First-principles data

Pca2₁ ZrO2 with In on 3.12% and Ta on 3.12% of the cation sites, stress-free, one quasi-random Zr30InTaO64 cell
functional: DFT-PBEsol
remark: not checked against measurements
Hill bulk modulus, BH: 204 GPa
GH: 102 GPa

wurtzite GaN, gold interstitial defect (Au_{i}), in its lowest form at each charge
functional: DD-r2SCAN
remark: not checked against measurements
V_rel (q = +1, EF = VBM): 22.8 Å³
trace of the relaxation volume tensor for q = +1, EF at the CBM: 28.8 Å³
biaxial strain coefficient of the formation energy ((001) plane, tensile strain positive) in charge state +1, Fermi energy at the valence-band maximum: -410 meV/%
rate of change of the formation energy with uniaxial-stress tensile strain along [100], q = +1, Fermi energy at the valence band edge, lowest value over orientations: -167 meV/%
formation energy change per unit tensile strain under [100] uniaxial stress, highest value over orientations, q = +1, EF at the valence band maximum: -79 meV/%

amorphous In-Ga-Zn oxide (In:Ga:Zn = 4:2:3), In atom (bonded to 4 O; to 5 O without the defect; 3.89 Å from the defect) at an O vacancy (charge +2; the missing O was bonded to 1 In, 1 Ga and 2 Zn; nearest metals Zn at 2.1 Å, In at 2.5 Å, Ga at 2.6 Å, Zn at 2.7 Å and Zn at 3.5 Å)
functional: DFT-r2SCAN
remark: such values missed their lab check, which had only other elements; a learned potential made the glass; includes a lasting rearrangement of the glass
indium-115 quadrupolar coupling C_Q: 262 MHz
EFG asymmetry parameter η: 0.72

adsorbate-free W(100), one impact of a neutral 15 eV He atom, incident along the normal, on a line that passes 0.70 Å from W at the top and 1.64 Å from W 1.5 Å below the top, slab at 0 K, at the moment of the greatest force on the projectile
functional: r2SCAN+rVV10 on r2SCAN geometries
remark: not checked against measurements; one trajectory, not a mean
potential energy V (zero for the slab at rest with the projectile far away): 9.94 eV